Computed values

According to LDA, AsK₂Li [No. 63] has a conduction-band effective mass of 0.16 m_0.

At the AM05 level, Ga8P6AsSb [Cm] shows a conduction-band effective mass of 0.10 m_0.

According to r²SCAN+rVV10, Hf₄S₁₂SnTi [No. 2] has a conduction-band effective mass of 0.70 m_0.

At the TPSS level, S₄SnZr [No. 74] shows a conduction-band effective mass of 0.48 m_0.